{"compound": "water-induced Si–O bond rupture in a low-κ organosilicate modeled as a Si(CH3)2(OH)-OSi(OH)3 cluster in aqueous solution", "system": "associative reaction in pure water with 3 more waters included explicitly", "method": "ωB97M-V/SMD//B3LYP-D4", "remark": "this method missed its lab check", "in vacuo electronic energy contribution to the free energy of activation at 25 °C [kJ mol⁻¹]": 74.0, "continuum solvation term of the activation Gibbs energy ΔG‡ at 25 °C [kJ mol⁻¹]": -1.4, "zero-point correction to the Gibbs free energy barrier at 25 °C [kJ mol⁻¹]": 5.4, "thermal enthalpy component of the free energy barrier at 25 °C [kJ mol⁻¹]": -5.2, "entropic component of the activation free energy (−TΔS, 25 °C) [kJ mol⁻¹]": 56.7}
{"compound": "the aqueous cleavage of the Al-O bond of [Al(H2O)5-OH2]³⁺ by water", "system": "3 further explicit waters, in pure water, water exchange", "method": "ωB97M-V/SMD//B3LYP-D4", "remark": "this method missed its lab check; continuum solvation is poor at so high a charge; ωB97M-V's barriers on metals are below measured ones", "in vacuo electronic energy contribution to the free energy of activation at 25 °C [kJ mol⁻¹]": 4.9, "continuum solvation term of the activation Gibbs energy ΔG‡ at 25 °C [kJ mol⁻¹]": 62.9, "zero-point correction to the Gibbs free energy barrier at 25 °C [kJ mol⁻¹]": -6.7, "thermal enthalpy component of the free energy barrier at 25 °C [kJ mol⁻¹]": 0.2, "entropic component of the activation free energy (−TΔS, 25 °C) [kJ mol⁻¹]": -2.5}
{"compound": "the aqueous oxidation of the Ge-Si bond of Ge(GeH3)2(OH)-SiH3 (a cluster model of SiGe) by peracetic acid", "system": "3 further explicit waters, etchant at 1 mol/L, multistep oxidation", "method": "ωB97M-V/SMD//B3LYP-D4", "remark": "this method missed its lab check; the vibrations don't confirm a saddle; ωB97M-V's barriers for Ge and SiGe are far above those from measured etch rates", "in vacuo electronic energy contribution to the free energy of activation at 25 °C [kJ mol⁻¹]": -0.8, "continuum solvation term of the activation Gibbs energy ΔG‡ at 25 °C [kJ mol⁻¹]": 7.7, "zero-point correction to the Gibbs free energy barrier at 25 °C [kJ mol⁻¹]": 6.5, "thermal enthalpy component of the free energy barrier at 25 °C [kJ mol⁻¹]": -2.4, "entropic component of the activation free energy (−TΔS, 25 °C) [kJ mol⁻¹]": 61.3}
{"compound": "the aqueous oxidation of the Ge-Si bond of GeH(GeH3)2-SiH3 (a cluster model of SiGe) by HO2⁻", "system": "3 further explicit waters, etchant at 1 mol/L, multistep oxidation", "method": "ωB97M-V/SMD//B3LYP-D4", "remark": "this method missed its lab check; ωB97M-V's barriers for Ge and SiGe are far above those from measured etch rates", "in vacuo electronic energy contribution to the free energy of activation at 25 °C [kJ mol⁻¹]": -115.6, "continuum solvation term of the activation Gibbs energy ΔG‡ at 25 °C [kJ mol⁻¹]": 106.4, "zero-point correction to the Gibbs free energy barrier at 25 °C [kJ mol⁻¹]": 3.9, "thermal enthalpy component of the free energy barrier at 25 °C [kJ mol⁻¹]": 1.6, "entropic component of the activation free energy (−TΔS, 25 °C) [kJ mol⁻¹]": 49.6}